r2SCAN+rVV10 predicts that amorphous Hf50Lu50 oxide (remark: a learned potential made the glass; this method failed its lab check; its conductivities tend to be low) has a kAF (T = 100 K) of 0.391 W/m-K, a kAF (T = 150 K) of 0.525 W/m-K, a kAF (T = 200 K) of 0.625 W/m-K, a kAF (T = 250 K) of 0.697 W/m-K, a kAF (T = 400 K) of 0.810 W/m-K and a kAF (T = 500 K) of 0.844 W/m-K.
r2SCAN+rVV10 gives (SiO2)0.802(La2O3)0.198 glass (remark: a learned potential made the glass; this method failed its lab check; its conductivities tend to be low) a kAF (T = 600 K) of 0.762 W/m-K.
r2SCAN+rVV10 gives C35B30N19Si16 glass (2.620 g/cc) (remark: a learned potential made the glass; this method failed its lab check; its conductivities tend to be low) a kAF (T = 600 K) of 1.91 W/m-K.
r2SCAN+rVV10 predicts that (ZnO)0.571(In2O3)0.161(ZrO2)0.186(Ga2O3)0.081 glass (remark: a learned potential made the glass; this method failed its lab check; its conductivities tend to be low) has a kAF (T = 100 K) of 0.466 W/m-K, a kAF (T = 150 K) of 0.614 W/m-K, a kAF (T = 200 K) of 0.714 W/m-K, a kAF (T = 250 K) of 0.782 W/m-K, a kAF (T = 400 K) of 0.885 W/m-K and a kAF (T = 500 K) of 0.915 W/m-K.
r2SCAN+rVV10 predicts that Sn15As22Sb27Te36 glass (at.%) (remark: a learned potential made the glass; this method failed its lab check; its conductivities tend to be low) has a kAF (T = 100 K) of 0.157 W/m-K, a kAF (T = 150 K) of 0.163 W/m-K, a kAF (T = 200 K) of 0.165 W/m-K, a kAF (T = 250 K) of 0.167 W/m-K, a kAF (T = 400 K) of 0.168 W/m-K and a kAF (T = 500 K) of 0.168 W/m-K.
r2SCAN+rVV10 predicts that (SiO2)0.59(MgO)0.317(La2O3)0.06(K2O)0.033 glass (remark: a learned potential made the glass; this method failed its lab check; its conductivities tend to be low) has a kAF (T = 600 K) of 0.936 W/m-K.
r2SCAN+rVV10 predicts that Ge36Si17As16Te31 glass (at.%) (remark: a learned potential made the glass; this method failed its lab check; its conductivities tend to be low) has a kAF (T = 100 K) of 0.159 W/m-K, a kAF (T = 150 K) of 0.170 W/m-K, a kAF (T = 200 K) of 0.174 W/m-K, a kAF (T = 250 K) of 0.176 W/m-K, a kAF (T = 400 K) of 0.178 W/m-K and a kAF (T = 500 K) of 0.179 W/m-K.
r2SCAN+rVV10 predicts that amorphous silicon zirconium oxynitride (Zr/(Si+Zr) = 0.06, N/(N+O) = 0.93) (remark: a learned potential made the glass; this method failed its lab check; its conductivities tend to be low) has a kAF (T = 100 K) of 0.467 W/m-K, a kAF (T = 150 K) of 0.776 W/m-K, a kAF (T = 200 K) of 1.02 W/m-K, a kAF (T = 250 K) of 1.21 W/m-K, a kAF (T = 400 K) of 1.54 W/m-K and a kAF (T = 500 K) of 1.66 W/m-K.
r2SCAN+rVV10 gives Al0.8Sc0.2O0.83N0.45 glass (remark: a learned potential made the glass; this method failed its lab check; its conductivities tend to be low) a kAF (T = 600 K) of 1.75 W/m-K.
r2SCAN+rVV10 predicts that C43Si36H21 glass (2.476 g/cc) (remark: a learned potential made the glass; this method failed its lab check; its conductivities tend to be low) has a kAF (T = 600 K) of 1.37 W/m-K.
r2SCAN+rVV10 predicts that ZnO–SnO2 glass (75 mol% ZnO, 25 mol% SnO2) (remark: a learned potential made the glass; this method failed its lab check; its conductivities tend to be low) has a kAF (T = 100 K) of 0.452 W/m-K, a kAF (T = 150 K) of 0.585 W/m-K, a kAF (T = 200 K) of 0.674 W/m-K, a kAF (T = 250 K) of 0.735 W/m-K, a kAF (T = 400 K) of 0.826 W/m-K and a kAF (T = 500 K) of 0.854 W/m-K.
r2SCAN+rVV10 predicts that (SiO2)0.437(HfO2)0.414(La2O3)0.149 glass (remark: a learned potential made the glass; this method failed its lab check; its conductivities tend to be low) has a kAF (T = 100 K) of 0.333 W/m-K, a kAF (T = 150 K) of 0.440 W/m-K, a kAF (T = 200 K) of 0.516 W/m-K, a kAF (T = 250 K) of 0.571 W/m-K, a kAF (T = 400 K) of 0.664 W/m-K and a kAF (T = 500 K) of 0.696 W/m-K.
r2SCAN+rVV10 predicts that TiO2–Ta2O5 glass (94.2 mol% TiO2, 5.8 mol% Ta2O5) (remark: a learned potential made the glass; this method failed its lab check; its conductivities tend to be low) has a kAF (T = 100 K) of 0.473 W/m-K, a kAF (T = 150 K) of 0.704 W/m-K, a kAF (T = 200 K) of 0.876 W/m-K, a kAF (T = 250 K) of 1.00 W/m-K, a kAF (T = 400 K) of 1.21 W/m-K and a kAF (T = 500 K) of 1.27 W/m-K.
r2SCAN+rVV10 predicts that Sb50S50 glass (remark: a learned potential made the glass; this method failed its lab check; its conductivities tend to be low) has a kAF (T = 600 K) of 0.190 W/m-K.
r2SCAN+rVV10 gives Ge40Si23S37 glass (at.%) (remark: a learned potential made the glass; this method failed its lab check; its conductivities tend to be low) a kAF (T = 100 K) of 0.224 W/m-K, a kAF (T = 150 K) of 0.254 W/m-K, a kAF (T = 200 K) of 0.268 W/m-K, a kAF (T = 250 K) of 0.276 W/m-K, a kAF (T = 400 K) of 0.286 W/m-K and a kAF (T = 500 K) of 0.288 W/m-K.
r2SCAN+rVV10 gives (ZrO2)0.758(Al2O3)0.242 glass (remark: a learned potential made the glass; this method failed its lab check; its conductivities tend to be low) a kAF (T = 600 K) of 1.30 W/m-K.